Computed values

Task: estimate the B3LYP-D4/C-PCM with no outer waters result for [B(C3H2O4)(OH)2]− in water (tetrahedral, singlet, ligand bound by 2 carboxyl O; ligand, in any protonation state: malonate).
Answer: shortest B–O bond distance to the ligand's carboxyl O 1.517 Å, maximum bond length d(B–O) to the ligand's carboxyl oxygen 1.534 Å, d_min(B–OH) 1.427 Å and longest B–OH bond length 1.434 Å